Calculated properties

Task: estimate the HSE06 on r²SCAN+rVV10 geometries result for the 8-formula-unit perovskite CaTiO₃ cell containing 1 Sc and 1 Nb in place of Ti atoms (lowest-energy configuration found, zero stress, space group P1) (remark: not checked against measurements).
Answer: calculated energy gap 3.81 eV

Task: estimate the PBE0-D3(BJ)//ωB97X-D3(BJ) result for gaseous IrClBr (name: bromochloroiridium) (remark: not checked against measurements).
Answer: ionisation energy (vertical) 9.61 eV, EA (vertical) 2.89 eV, EA_adiab 2.99 eV and vertical detachment energy (VDE) of the anion 3.12 eV

Task: estimate the rev-vdW-DF2 result for P in place of one Si atom 0.3 Å below the Si-terminated C49-TiSi2(021) surface (axes a < c < b) (remark: the real surface would probably be partly covered by its own adatoms).
Answer: height of P relative to the top atomic plane of the clean surface -0.37 Å, shift of P from its lattice site 0.11 Å, shortest P–Si distance 2.40 Å, shortest P–Ti distance 2.61 Å, Bader charge on P -0.99 e and maximum atomic displacement d_max in the host 0.07 Å

Task: estimate the PBE0-D3(BJ)//ωB97X-D3(BJ) result for the gas-phase dissociative electron attachment e⁻ + NbEtF4 → NbEtF3 + F⁻ (remark: not checked against measurements).
Answer: thermochemical threshold at 0 K 2.02 eV

Q: What does PBE0-D3(BJ) on r²SCAN+rVV10 geometries give for the reaction Si-H + H2 → Si-H + H2 of one molecule with one Si-H bond in amorphous SiC:H with a hydrogen content of 42 at.% (simulation cell Si₄₀C₄₄H₆₀) (for a single site chosen for its low-energy transition state, bond length 1.49 Å, the Si under attack bound to 1 H and 3 C and the departing H to 1 Si) (remark: barely checked against measurements; the glass is a bond-switching model; other bonds change too; probably about 0.2 eV too low, to judge by coupled cluster on molecules)?
A: The energy of the activated complex relative to the free gas and the bare glass is 2.28 eV and the activation energy relative to the molecule's lowest-energy state next to the bond is 2.35 eV.

Task: estimate the PBEsol ΔSCF on r²SCAN+rVV10 geometries result for an O atom (in C8H10O2Ru; bonded to C, and to Ru of the surface; one of 2 alike) of reacted tricarbonyl(2,3-dimethylbutadiene)ruthenium (split into C8H10O2Ru (on Al and Ru) and CO (on Ru)) on bare RuAl(110) (coverage 1.00 per nm²) (remark: not checked against measurements; other products may be lower).
Answer: vacuum-referenced O 1s BE shift (WF of the adsorbate-free surface added) from O bound to C in Ru(DMBD)(CO)₃ vapor -3.49 eV

Task: estimate the r²SCAN on HSE06 geometries result for the vacancy-chlorine pair (v_Si–Cl_C) in 4H-SiC (space group P6₃mc) (4H polytype, charge 0, spin 1/2, on the hexagonal site of C and the quasi-cubic site of Si, about C1 symmetry, nucleus: Si with 4 C at 1.84 to 1.90 Å, 1.84 Å from the atom with the most spin, the lower in isotropic coupling's size of 2 such) (remark: the isotropic part lacks core polarization).
Answer: isotropic part of the ²⁹Si hyperfine tensor 26.8 MHz and ²⁹Si dipolar hyperfine coupling T (A∥ = a_iso + 2T) -1.19 MHz

Q: What does r²SCAN+rVV10//rev-vdW-DF2 give for decomposition of adsorbed Al(C₂H₅)Cl₂ to adsorbed AlCl₂ and adsorbed C₂H₅ on Al/Rh-terminated RhAl(110) (remark: the same calculation in rev-vdW-DF2 missed its lab check)?
A: The forward activation barrier from the adsorbed reactant is 0.38 eV and the energy of the activated complex relative to the reactant in the gas phase is -1.83 eV.

Q: What does transition-state theory with Eckart tunneling on ωB97M-V//ωB97X-D3(BJ) give for the gas-phase oxidative addition of HCl to RhH(CO)₃ to form RhH₂Cl(CO)₃ (remark: this method missed its lab check on rates; may be far slower at low pressure)?
A: The log₁₀[k∞(100 °C)/(cm³ molec⁻¹ s⁻¹)] is -19.9, the log₁₀[k∞(200 °C)/(cm³ molec⁻¹ s⁻¹)] is -18.4, the log₁₀[k∞(300 °C)/(cm³ molec⁻¹ s⁻¹)] is -17.5 and the log₁₀[k∞(400 °C)/(cm³ molec⁻¹ s⁻¹)] is -16.8.

Task: estimate the r²SCAN+rVV10 result for AsH₃ on θ-TaN(0001) capped by one full layer of NH standing in for the next N layer (non-dissociative adsorption, θ = 1.12 nm⁻²) (remark: an idealized termination).
Answer: deformation energy of the surface 0.00 eV, adsorbate distortion energy 0.00 eV, adsorbate-surface interaction energy E_int at the adsorbed geometry -0.23 eV, nonlocal dispersion contribution to the adsorption energy -0.16 eV, adsorption ΔZPE 0.02 eV and maximum harmonic frequency of the adsorbate 2189 cm-1

Task: estimate the ωB97M-V//ωB97X-D3(BJ) result for the gas-phase dissociative ionization e⁻ + BaI → Ba + I⁺ + 2 e⁻ (remark: not checked against measurements; the neutral has a lower form).
Answer: thermochemical threshold at 0 K 13.38 eV

Q: What does transition-state theory on rev-vdW-DF2//r²SCAN+rVV10 give for the reaction Ru(dmbd)(CO)3 → Ru(dmbd)(CO)2* + CO* (Ru(dmbd)(CO)3 = tricarbonyl(2,3-dimethylbutadiene)ruthenium) at a full inhibitor layer of acetylacetone (enol) (bound by Hacac → C5H7O2* + ½ H2; 2.5 per nm²) on clean Ru(0001) (10 Pa gas pressure, 1.57 nm² cell) (remark: not checked against measurements; from a constrained structure, not a true saddle; the inhibitors move aside, over an unknown barrier; the top may be a constrained point on the way into the layer; with estimated vibrations)?
A: The log10(r_net / s⁻¹) per site at 150 °C, competing reactions neglected is -17.8, the log10(r_net / s⁻¹) per site at 250 °C, competing reactions neglected is -14.9 and the log10(r_net / s⁻¹) per site at 350 °C, competing reactions neglected is -12.8.